iron cobalt telluride FeCo$_2$Te$_4$ (space group C2/m, monoclinic), at p = 5 GPa; DFT (PBE); maximum first-shell bond length around tellurium 2.618 angstrom; ΔV/V -5.627 %
MnZn2Te3 (space group Cm), +1.6% uniaxial strain along [100]; DFT (PBE); maximum first-shell bond length around tellurium 2.724 angstrom; mean ε$_{trans}$ -0.464 %
PdPTe (space group Cm, monoclinic), ε_[100] = -1%, uniaxial; DFT-LDA; maximum first-shell bond length around tellurium 2.798 angstrom; mean ε$_{trans}$ 0.403 %
In$_2$TeS (space group Ima2, orthorhombic), at p = 3 GPa; r2SCAN meta-GGA; maximum first-shell bond length around tellurium 2.801 angstrom; ΔV/V -9.392 %
Mo$_2$STe$_3$ (space group Imm2, orthorhombic), under biaxial strain of -0.5% in the (010) plane; r2SCAN+rVV10; maximum first-shell bond length around tellurium 2.736 angstrom; (010) out-of-plane strain 0.273 %
GaIn$_3$Te$_3$Se (space group Immm, orthorhombic), ε_[100] = +1.6%, uniaxial; r2SCAN meta-GGA; maximum first-shell bond length around tellurium 3.132 angstrom; mean ε$_{trans}$ -0.322 %
Se$_5$Te (space group C2, monoclinic), under biaxial strain of -3% in the (010) plane; PBE+D3(BJ); maximum first-shell bond length around tellurium 2.643 angstrom; (010) out-of-plane strain 3.365 %
Te$_4$Se$_5$ (space group P1, triclinic); DFT (PBEsol); maximum first-shell bond length around tellurium 3.268 angstrom
CdHg3STe3 (space group Pmm2), +1.5% uniaxial strain along [100]; DFT (PBE); maximum first-shell bond length around tellurium 2.902 angstrom; mean ε$_{trans}$ -0.496 %
thallium tin telluride Tl$_2$SnTe$_3$ (space group C2/m, monoclinic), under biaxial strain of +1.2% in the (001) plane; rev-vdW-DF2; maximum first-shell bond length around tellurium 2.862 angstrom; (001) out-of-plane strain -0.844 %
Cd$_6$Se$_5$Te (space group Cm, monoclinic), under biaxial strain of +0.8% in the (100) plane; DFT-LDA; maximum first-shell bond length around tellurium 2.774 angstrom; (100) out-of-plane strain -0.910 %
PtSTe (space group Cm), +1.5% uniaxial strain along [010]; DFT (PBEsol); maximum first-shell bond length around tellurium 2.680 angstrom; mean ε$_{trans}$ -0.702 %